| Formula | Space group | Case | Theory | Remark | Result |
|---|---|---|---|---|---|
| LaPdZnSi₂ | I4̄m2, tetragonal | with the lattice vectors of LaPdZnGe₂ | OFR2 | - | density of states within about 0.2 eV of the Fermi level 0.255 states/eV per atom |
| NaMgAuF₆ | P312, trigonal | - | vdW-DF-C09 | doubtful: the cells may be in different spin or electronic states, so their differences needn't come from the stated change; without LO-TO splitting | top optical phonon 433 cm⁻¹ |
| Mo₂GaC | P6̄m2, hexagonal | - | AM05 | doubtful: it includes the strain energy of another functional's geometry | energy relative to the R3m structure 66.57 meV/atom |
| SiSe₂ | I4̄2d, tetragonal | (001) in-plane biaxial strain of +3.6% | DFT-PBEsol | - | lowest optical phonon at the zone centre (negative if imaginary) 63.09 cm⁻¹; mean lattice thermal conductivity at 300 K 4.855 W/(m K); lattice thermal conductivity across the c axis at 300 K 4.792 W/(m K); lattice thermal conductivity along the c axis at 300 K 4.981 W/(m K); mean lattice thermal conductivity at 300 K with a single isotope of each element 5.048 W/(m K) |
| CaAuAs | I4₁md, tetragonal | - | DFT (r2SCAN) | - | density of states within about 0.2 eV of the Fermi level 0.274 states/eV per atom |
| Co₂HfGa | P4/mmm, tetragonal | (001) in-plane biaxial strain of -1.5% | WC | - | density of states within about 0.2 eV of the Fermi level 0.554 states/eV per atom; mean Fermi velocity 3.418 10⁵ m/s |
| Be₂PN₃ | Cmc2₁, orthorhombic | pressure: 10 GPa | DFT (r2SCAN) | - | static permittivity 8.3 |
| InAl₃N₂As₂ | Cm, monoclinic | - | DFT (r2SCAN) | - | energy of formation -0.54 eV per atom |
| Ca3SbCl3 | Pm-3m | - | DD-RSH-CAM | - | computed band gap 3.61 eV |
| Ti3Mo2WB6 | C2 | - | DFT-PBEsol | - | lowest optical phonon at the zone centre (negative if imaginary) 195.3 cm⁻¹ |
| Fe3Co4Ge | P4/mmm | - | PET-OMat-S (machine-learned potential) | - | bulk modulus 162 GPa |
| Sc2Mn3Fe | R-3m | - | PBEsol+DMFT | - | largest lasting moment of a d shell in the paramagnet 0.703 μB; largest instantaneous moment of a d shell 2.169 μB; mass enhancement of the quasiparticles 1.764 |